First-principles data

Formula  Space group  System  Method  Remark  Result
antimony(III) fluoride  P6₃/mmc  -  AM05  doubtful  hole effective mass (harmonic mean over directions) 1.835 m0
defect chalcopyrite HgGa2Se4  I-4  +1% uniaxial strain along [001]  DFT (LDA)  -  hole effective mass (harmonic mean over directions) 0.220 m0
NaKSe  P4/nmm  -  MS2  doubtful  hole effective mass (harmonic mean over directions) 1.475 m0
C₂H₆Br₅SeTa  Cmc2₁  (100) in-plane biaxial strain of +1.6%  r2SCAN+D3(BJ)  -  hole effective mass (harmonic mean over directions) 3.140 m0; strain energy 0.573 meV/atom; direction-averaged in-plane stress σ_ip (positive for tension) 0.311 GPa
Cu2MnSiSSe3  Cm  -  TASK  -  hole effective mass (harmonic mean over directions) 0.507 m0; maximum spin magnetic moment on a single atom 4.498 Bohr magnetons
AlInSe₂  I-42d  P = 2 GPa  GLLB-SC  -  hole effective mass (harmonic mean over directions) 0.447 m0
GeAsSe  Pnna  (001) in-plane biaxial strain of +2.25%  r2SCAN+D3(BJ)  doubtful  hole effective mass (harmonic mean over directions) 0.638 m0
GaBNP  C2/m  -  MGGAC  -  hole effective mass (harmonic mean over directions) 0.481 m0
tricalcium divanadate  C2/m  ε = -2.25% along [010], all other strain components zero  DFT-PBEsol  -  hole effective mass (harmonic mean over directions) 2.290 m0; strain energy 3.248 meV/atom; uniaxial normal stress (compression negative) -3.511 GPa
Nb₃TeBr₇  P3m1  at the lattice parameters of Nb₃TeI₇  TASK  doubtful  hole effective mass (harmonic mean over directions) 2.662 m0
Sn₅Ge₃O₈  P4mm  +2.4% equibiaxial strain in (001), other strain components zero  rev-vdW-DF2  -  hole effective mass (harmonic mean over directions) 2.365 m0; strain energy 9.886 meV/atom; direction-averaged in-plane stress σ_ip (positive for tension) 4.068 GPa
TaSn₂Sc₃Ca₃O₁₄  P321  -  TM  -  hole effective mass (harmonic mean over directions) 1.687 m0